Calculated properties

## BiMg<sub>4</sub>O<sub>12</sub>P<sub>2</sub>Sb [Amm2, #38]
PBEsol results
formation energy referenced to the Cmcm phases of Mg<sub>2</sub>BiPO<sub>6</sub> and Mg<sub>2</sub>SbPO<sub>6</sub>: -1.774 meV/atom